First-principles data

When Cr replacing Ga in β-gallium(III) oxide in C2/m, no. 12 (octahedral Ga site, charge +1, 2 unpaired electrons, no free-carrier scattering, 1e20 defects/cm³, averaged over directions) is calculated with HSE06 (partly with r2SCAN force constants) + T-matrix and Boltzmann transport (remark: the same calculation in r2SCAN missed its lab check on dopants that give free carriers; the defect's scattering is probably a little low; leaves out scattering by the defect's spin or reorientation; the change in the bonds probably reaches beyond the atoms calculated; probably a little high, from the phonon mesh), the relative reduction in κph (300 K) is 13 % and the increase in thermal resistivity at room temperature is 9.5 m K/kW.

When Fe replacing Si in 3C-silicon carbide in F-43m, no. 216 (charge +2, 2 unpaired electrons, no free-carrier scattering, 1e20 defects/cm³) is calculated with PBEsol (partly with r2SCAN force constants) + T-matrix and Boltzmann transport (remark: the same calculation in r2SCAN missed its lab check on dopants that give free carriers; the defect's scattering is probably a little low; leaves out scattering by the defect's spin or reorientation; may not be converged in the phonon mesh; from a small supercell, whose images affect the defect strongly), the relative reduction in κph (300 K) is 49 % and the increase in thermal resistivity at room temperature is 2.0 m K/kW.

When H replacing Te in zinc telluride (ZnTe) in F-43m, no. 216 (charge +1, H relaxed off the site, like an interstitial beside a vacancy, no free-carrier scattering, 1e20 defects/cm³) is calculated with HSE06 (partly with r2SCAN force constants) + T-matrix and Boltzmann transport (remark: the same calculation in r2SCAN missed its lab check on dopants that give free carriers; the defect's scattering is probably a little low), the relative reduction in κph (300 K) is 61 % and the increase in thermal resistivity at room temperature is 87 m K/kW.

We ran r2SCAN + T-matrix and Boltzmann transport on a substitutional Ni dopant in diamond cubic silicon in Fd-3m, no. 227 (charge -1, 1 unpaired electron, no free-carrier scattering, 1e20 defects/cm³) (remark: this method missed its lab check on dopants that give free carriers; leaves out scattering by the defect's spin or reorientation; rough, as its electronic state depends on the k-points; sensitive to a small gap between the defect's levels) and found that its relative reduction in κph (300 K) is 73 % and its increase in thermal resistivity at room temperature is 16 m K/kW.